Computed values

- Pb₂MgH (P4/nmm): linear response in PBEsol λep 1.26
- TiZnHo₂O₆ (P2₁/c): r²SCAN, of the electrons alone, at long wavelengths index of refraction (n) 2.201, Δn 0.062
- CaSiN2 (I-42d): r2SCAN electron effective mass m* 1.70 m_0
- InTe (P6₃/mmc): a calculation of effective masses (r²SCAN on HSE06's structure, without spin-orbit coupling) average hole effective mass 0.392 m_0, electron density-of-states effective mass 0.181 m_0, minimum directional electron effective mass 0.172 m_0, maximum directional electron effective mass 0.197 m_0, energy of the next band above the CBM at the same k-point, relative to the CBM 0.69 eV, hole DOS mass 0.715 m_0; vs observed: InTe (tetragonal, I4/mcm): hole mass 0.26 m_e, electron mass 0.09 m_e
- InCd₄Cu₃Pd₂ (P4/mmm): r2SCAN magnetic moment per atom 0.0 μB per atom
- AcOI (P4/nmm): r²SCAN+D4 heat of formation -3.1 eV per atom
- ZnCd₂TeO₆ (R3): r²SCAN+rVV10 heat of formation -1.4 eV per atom
- In₄La₃Ge (I4/mcm): r2SCAN magnetic moment per atom 0.0 μB per atom
- SnAlLaS₄ (P2₁): HSE06 computed lowest direct bandgap 3.33 eV, bandgap calculated with spin–orbit coupling (SOC) 2.99 eV
- SrGaH5 (P21): at 0 K, r²SCAN maximum rij^S 3.85 pm/V, maximum clamped electro-optic figure of merit n³r 47.8 pm/V, largest clamped electro-optic figure of merit n³r/ε with ε along the field 2.61 pm/V
- In₂LaBa (Cmmm): anisotropic Eliashberg theory in PBEsol Tc obtained by solving the anisotropic Eliashberg equations 1.2 K
- Bi₃SI₃ (P2₁/m): r²SCAN+rVV10 electron density-of-states effective mass 0.36 m_0, minimum directional electron effective mass 0.14 m_0, maximum directional electron effective mass 0.98 m_0, energy of the next band above the CBM at the same k-point, relative to the CBM 0.62 eV, hole DOS mass 1.01 m_0, minimum eigenvalue of the hole effective-mass tensor 0.50 m_0
- Al₂ZnMg (Cmcm): PBEsol average volume per atom 17 Å³/atom
- AlNb₂LuC₂ (P6₃/mmc): r²SCAN, for the best-conducting or the mean polarisation (remark: above a zero of ε1 at 0.97 eV that is too damped to count) energy of the first plasmon for the polarisation of highest conductivity or averaged over polarisations 18.14 eV
- SnCdPt (F4̄3m): r2SCAN magnetic moment per atom 0.0 μB per atom
- VNiSb (F-43m): r2SCAN average volume per atom 17 Å³/atom